Calculated properties

Zr3CN2 (P-3m1)
functional: DFT-LDA
density of states within about 0.4 eV of the Fermi level: 0.267 states/eV per atom

As2 Ni1 Zr2 (#194), Sc_Zr center, doped with 25% scandium
functional: DFT (PBEsol)
density of states within about 0.4 eV of the Fermi level: 0.307 states/eV per atom

Nb1 P1 Si1 (#129)
functional: DFT (PBEsol)
density of states within about 0.4 eV of the Fermi level: 0.224 states/eV per atom

C2 Hf1 Zr1 (#166), B_C center, 1/32 substitution
functional: r2SCAN+rVV10
remark: doubtful: the k-mesh, or the interpolation on it, may be too coarse
density of states within about 0.4 eV of the Fermi level: 0.110 states/eV per atom